K3TlCe3S8 in R-3m / r2SCAN+rVV10 / net spin moment: 0.00 μB/atom
CaTiIrO$_{6}$ in P$\bar{3}$1c, Mössbauer signal from 193Ir nuclei / r2SCAN meta-GGA / Ir isomer shift relative to Ir metal: 0.83 mm/s
KCrHfS$_{4}$ in Pm / r2SCAN meta-GGA / absolute value of eQV_zz/h at the chromium nucleus: 4.57 MHz / frequency of the uppermost Cr NQR line: 2.49 MHz / EFG V$_{zz}$ (Hf): -3.67 ×10²¹ V/m² / electric field gradient asymmetry η at the hafnium nucleus: 0.34 / absolute value of eQV_zz/h at the hafnium nucleus: 299 MHz / frequency of the uppermost Hf NQR line: 63.3 MHz
cubic cesium germanium bromide / r2SCAN+rVV10 / G-modulus: 16.2 GPa / modulus of elasticity: 40.9 GPa / Poisson's ratio: 0.26 / ρ$_{calc}$: 4.46 g cm⁻³ / bulk modulus under hydrostatic loading: 28.1 GPa / Ranganathan–Ostoja-Starzewski anisotropy index: 0.62
FeRh$_{4}$Al$_{5}$ in P4/mmm / r2SCAN meta-GGA / ρλ figure of merit along the worst transport axis: 30.7 ×10⁻¹⁶ Ω m²
Ce$_{3}$ZnS$_{6}$ in Cmc2$_{1}$ / r2SCAN meta-GGA / S 3p-band center vs. E$_{F}$ (occupied states): -2.62 eV
V$_{2}$Co$_{3}$Rh$_{3}$ in Pmmm / r2SCAN meta-GGA / V 3d orbital occupancy per atom: 3.8 / V 3d-band center vs. E$_{F}$ (occupied states): -2.56 eV / Co 3d orbital occupancy per atom: 7.7 / Co 3d-band center vs. E$_{F}$ (occupied states): -2.60 eV / Rh 4d orbital occupancy per atom: 8.3 / Rh 4d-band center vs. E$_{F}$ (occupied states): -3.25 eV
RbKGeSe$_{2}$S in C2/m / r2SCAN+rVV10 / hole effective mass along b: 0.69 mₑ / hole effective mass at 10 degrees from the crystallographic c direction: 4.4 mₑ / m$_{h}$ at 10° to the (100) plane normal: 8.9 mₑ
Tl$_{2}$PbTeO$_{8}$ in P2/m / HSE06 hybrid DFT / theoretical band-gap energy: 0.47 eV
Cr$_{2}$V$_{4}$Se$_{9}$ in C2/c / r2SCAN meta-GGA / theoretical band-gap energy: 0.00 eV
Ta$_{3}$WB$_{4}$ in Pm / r2SCAN meta-GGA / absorptive part of the interband relative permittivity at 0.5 eV: 48 / absorptive part of the interband relative permittivity at 0.75 eV: 41 / absorptive part of the interband relative permittivity at 1 eV: 33 / absorptive part of the interband relative permittivity at 1.25 eV: 29 / absorptive part of the interband relative permittivity at 1.5 eV: 23 / absorptive part of the interband relative permittivity at 2 eV: 19
LaRhIr in Imma / r2SCAN meta-GGA / Ir–Ir nearest-neighbor distance: 2.70 Å / Rh–Rh nearest-neighbor distance: 2.72 Å / closest La–Rh contact distance: 3.17 Å
Na$_{2}$BaThTe$_{4}$ in P2/m / r2SCAN+rVV10 shifted to the HSE06 gap / refractive index at 589 nm for light polarized at 45° to a: 2.73 / real part of the refractive index for E ∥ b at 589 nm: 2.94 / RI at 589 nm (25° from the c axis): 2.96
Fr2RbCrF6 in Fm-3m / r2SCAN+U / net magnetization: 0.18 T
YCo2P2 in P-3m1 / r2SCAN meta-GGA / plasma frequency ω$_{p}$: 4.76 eV / rms band velocity at the Fermi level: 4.64 ×10⁵ m/s / ρ$_{0λ}$ product: 10.4 ×10⁻¹⁶ Ω m² / lowest Drude plasma frequency: 3.97 eV / maximum Drude plasma frequency: 5.11 eV / resistivity × MFP along the best axis: 9.30 ×10⁻¹⁶ Ω m²
Ti$_{3}$NbB$_{4}$ in Pm / r2SCAN meta-GGA / single-crystal elastic constant C11: 446 GPa / single-crystal elastic constant C12: 82.7 GPa / single-crystal elastic constant C13: 119 GPa / single-crystal elastic constant C22: 546 GPa / single-crystal elastic constant C23: 104 GPa / single-crystal elastic constant C33: 458 GPa